r²SCAN+rVV10 predicts that C16H14F6N4O6S2Te2 [P-1] has a ΔEf of -0.5 eV atom⁻¹.